Simulation summary

| Compound | System | Method | Remark | Result |
|---|---|---|---|---|
| perovskite-phase CaTiO₃ with 2 bismuth substituted for calcium and 1 calcium vacancy for every 8 formula units | lowest-energy configuration found, zero stress, space group Pm, pseudocubic axes with a ≤ b ≤ c | PBEsol on r²SCAN+rVV10 geometries | not checked against measurements | avg. Ti Born effective charge (BEC, aa component) 6.87 e; average Born effective charge of Ti along the b axis 6.60 e; Born effective charge along c averaged over all Ti ions 6.55 e; avg. O Born effective charge (BEC, aa component) -3.19 e; average Born effective charge of O along the b axis -3.10 e; Born effective charge along c averaged over all O ions -3.16 e |
| 16-formula-unit anatase TiO₂ cell containing 1 Lu_Ti and 1 F_O | lowest-energy config. found, stress = 0, SG Pm, ideal anatase axes a ≤ b | PBEsol on r²SCAN+rVV10 geometries | not checked against measurements | avg. Ti Born effective charge (BEC, aa component) 6.30 e; average Born effective charge of Ti along the b axis 6.46 e; Born effective charge along c averaged over all Ti ions 5.60 e; avg. Lu Born effective charge (BEC, aa component) 3.70 e; average Born effective charge of Lu along the b axis 4.44 e; Born effective charge along c averaged over all Lu ions 4.13 e |
| perovskite-phase BaTiO₃ with La occupying 4 of the Ba sites and Al occupying 4 of the Ti sites in 8 formula units | disorder modeled by one SQS, zero external stress, Cc space group, a ≤ b ≤ c in pseudocubic notation | PBEsol on r²SCAN+rVV10 geometries | not checked against measurements | avg. Ti Born effective charge (BEC, aa component) 6.19 e; average Born effective charge of Ti along the b axis 6.19 e; Born effective charge along c averaged over all Ti ions 6.21 e; avg. Al Born effective charge (BEC, aa component) 3.46 e; average Born effective charge of Al along the b axis 3.46 e; Born effective charge along c averaged over all Al ions 3.43 e |
| perovskite-phase CaTiO₃ with Bi occupying 2 of the Ca sites and Sc occupying 2 of the Ti sites in 8 formula units | one quasirandom arrangement, vanishing stress tensor, sp. gr. P1, pseudocubic directions labeled so that a ≤ b ≤ c | PBEsol on r²SCAN+rVV10 geometries | not checked against measurements | avg. Ti Born effective charge (BEC, aa component) 6.45 e; average Born effective charge of Ti along the b axis 6.17 e; Born effective charge along c averaged over all Ti ions 6.24 e; avg. Sc Born effective charge (BEC, aa component) 3.99 e; average Born effective charge of Sc along the b axis 4.53 e; Born effective charge along c averaged over all Sc ions 4.58 e |